crystal & space group & case & method & remark & result \\
\hline
CsMgH3 & R-3m & self-trapped hole & r2SCAN & - & self-trapping energy 0.42 eV; energy level above the valence band maximum 2.68 eV; structural distortion energy ΔE$_{dist}$ 2.26 eV \\
Zn$_3$TeSe$_2$ & Cc, #9 & electron self-trapping & r2SCAN+rVV10 & no self-trapped carrier was found & self-trapping energy 0.00 eV \\
Ag$_2$TeO$_3$ & P2$_1$/c, #14 & electron self-trapping & r2SCAN & the carrier may be free & self-trapping energy 0.23 eV; level position below the CBM 1.14 eV; structural distortion energy ΔE$_{dist}$ 0.91 eV; hopping energy barrier E$_{hop}$ 0.21 eV \\
parawollastonite (CaSiO$_3$) & - & small hole polaron & r2SCAN & - & self-trapping energy 1.19 eV; energy level above the valence band maximum 2.63 eV; structural distortion energy ΔE$_{dist}$ 1.44 eV; hopping energy barrier E$_{hop}$ 0.49 eV \\